First-principles data

When rhombohedral F₆LiPt (R3̄) (+1.5% biaxial strain in the (0001) plane, other dimensions held) is calculated with PBEsol, the average nearest-neighbor distance is 1.919 Å, the minimum first-shell distance around Pt is 1.905 Å and the longest Pt–X distance (X = first-shell neighbor) is 1.905 Å.
When rutile magnesium fluoride (P4₂/mnm) (+1% biaxial strain in the (001) plane, other dimensions held) is calculated with PBEsol, the average nearest-neighbor distance is 2.005 Å, the minimum first-shell distance around F is 2.005 Å and the longest F–X distance (X = first-shell neighbor) is 2.005 Å.
We ran r2SCAN on rhombohedral BH₂O₃RbZn₂ (R32) (on the lattice of RbZn2BO3F2) and found that its average nearest-neighbor distance is 1.654 Å and its mean radius of the first coordination shell around the hydrogen site is 1.587 Å.
When a freestanding sheet of PtSe₂ (platinum diselenide) (+1% uniaxial strain in its plane, at right angles to a shortest lattice vector) is calculated with PBEsol, the average nearest-neighbor distance is 2.500 Å, the z_max − z_min of the atomic positions is 2.578 Å, the minimum first-shell distance around Pt is 2.500 Å, the longest Pt–X distance (X = first-shell neighbor) is 2.506 Å and the in-plane strain perpendicular to the loading direction is -0.273 %.
When orthorhombic O₆Pb₂SnZr (Pmm2) (on the lattice of Pb2TiSnO6) is calculated with PBEsol, the average nearest-neighbor distance is 2.091 Å and the mean distance d_avg of the 5 nearest atoms from the Zr site is 2.012 Å.
When a freestanding sheet of SnS (tin monosulfide) (-1.5% biaxial strain in its plane) is calculated with LDA, the average nearest-neighbor distance is 2.542 Å, the z_max − z_min of the atomic positions is 3.002 Å, the minimum first-shell distance around S is 2.542 Å and the longest S–X distance (X = first-shell neighbor) is 2.773 Å.
We ran PBEsol on orthorhombic Hf₃Ni₂Si₃ (Cmcm) (-3% biaxial strain in the (001) plane, other dimensions held) and found that its average nearest-neighbor distance is 2.388 Å, its minimum first-shell distance around Ni is 2.204 Å and its longest Ni–X distance (X = first-shell neighbor) is 2.327 Å.
We ran PBEsol on a freestanding sheet of NbSbTe₄ (+3% uniaxial strain in its plane, at right angles to a shortest lattice vector, other dimensions held) and found that its average nearest-neighbor distance is 2.863 Å, its z_max − z_min of the atomic positions is 4.701 Å, its minimum first-shell distance around Sb is 2.970 Å and its longest Sb–X distance (X = first-shell neighbor) is 3.326 Å.
When MnPtSe2 (P-3m1) is calculated with PBE, the average nearest-neighbor distance is 2.657 Å, the cell length a is 3.926 Å, the unit-cell parameter c is 5.603 Å and the mean distance d_avg of the 6 nearest atoms from the Se site is 2.665 Å.
We ran PBE+D3(BJ) on rhombohedral SSeSn (R3m) (on the lattice of WSSe) and found that its average nearest-neighbor distance is 2.648 Å and its mean distance d_avg of the 6 nearest atoms from the Sn site is 2.698 Å.
When rhombohedral Cd₂SSe (R3m) (-3% biaxial strain in the (0001) plane, other dimensions held) is calculated with PBEsol, the average nearest-neighbor distance is 2.504 Å, the minimum first-shell distance around Cd is 2.476 Å and the longest Cd–X distance (X = first-shell neighbor) is 2.586 Å.
When monoclinic SnO₂ (tin dioxide) (P2₁/c) (on the lattice of ZrO2) is calculated with PBEsol, the average nearest-neighbor distance is 2.061 Å and the mean distance d_avg of the 7 nearest atoms from the Sn site is 2.153 Å.
We ran PBEsol on monoclinic B₂CoMnPt₂ (Cm) (on the lattice of MnFe2CoB2) and found that its average nearest-neighbor distance is 2.021 Å and its mean distance d_avg of the 15 nearest atoms from the Pt site is 2.452 Å.
When monoclinic LuO₈Ta₂Y (C2) (on the lattice of ScYTa2O8) is calculated with PBE, the average nearest-neighbor distance is 1.959 Å and the mean distance d_avg of the 8 nearest atoms from the Lu site is 2.317 Å.
We ran PBEsol on tetragonal N₂SSeTi (I4̄m2) (on the lattice of ZrSeN2S) and found that its average nearest-neighbor distance is 2.137 Å and its mean distance d_avg of the 4 nearest atoms from the Ti site is 2.009 Å.
We ran r2SCAN on La3NbO7 (Cmcm) (-3.6% biaxial strain in the (001) plane, other dimensions held) and found that its average nearest-neighbor distance is 2.116 Å, its minimum first-shell distance around Nb is 1.960 Å and its longest Nb–X distance (X = first-shell neighbor) is 2.009 Å.
We ran PBEsol on orthorhombic GeSi₂Sn (Pmm2) (+4.5% shear strain between [100] and [001]) and found that its average nearest-neighbor distance is 2.436 Å, its minimum first-shell distance around Ge is 2.431 Å and its longest Ge–X distance (X = first-shell neighbor) is 2.619 Å.
We ran PBE+D3(BJ) on VSnS4 (P-3m1) (+2% uniaxial strain along [1-100], other dimensions held) and found that its average nearest-neighbor distance is 2.473 Å, its minimum first-shell distance around S is 2.410 Å and its longest S–X distance (X = first-shell neighbor) is 2.552 Å.
When tetragonal Hg₂STe (P4̄m2) (on the lattice of Cd2TeS) is calculated with PBE, the average nearest-neighbor distance is 2.672 Å and the mean distance d_avg of the 4 nearest atoms from the Hg site is 2.721 Å.
When trigonal S₇SeVW₃ (P3m1) (+2% biaxial strain in the (0001) plane, other dimensions held) is calculated with PBE+D3(BJ), the average nearest-neighbor distance is 2.417 Å, the minimum first-shell distance around Se is 2.537 Å and the longest Se–X distance (X = first-shell neighbor) is 2.537 Å.
We ran PBE on a sheet of In5GaSe6 (+1.2% biaxial strain in its plane) and found that its average nearest-neighbor distance is 2.627 Å, its z_max − z_min of the atomic positions is 5.233 Å, its minimum first-shell distance around Se is 2.523 Å and its longest Se–X distance (X = first-shell neighbor) is 2.702 Å.
We ran PBE on a freestanding sheet of MoS₂ (molybdenum disulfide) (-1.6% uniaxial strain in its plane, at right angles to a shortest lattice vector) and found that its average nearest-neighbor distance is 2.400 Å, its z_max − z_min of the atomic positions is 3.140 Å, its minimum first-shell distance around Mo is 2.400 Å, its longest Mo–X distance (X = first-shell neighbor) is 2.413 Å and its in-plane strain perpendicular to the loading direction is 0.413 %.
When trigonal CN₃VW₃ (P3m1) (+2.25% shear strain between [11-20] and [1-100]) is calculated with PBEsol, the average nearest-neighbor distance is 2.137 Å, the minimum first-shell distance around W is 2.137 Å and the longest W–X distance (X = first-shell neighbor) is 2.197 Å.
We ran PBEsol on orthorhombic CsCuI₃ (C222₁) (on the lattice of CsCuBr3) and found that its average nearest-neighbor distance is 2.865 Å and its mean radius of the first coordination shell around the iodine site is 2.668 Å.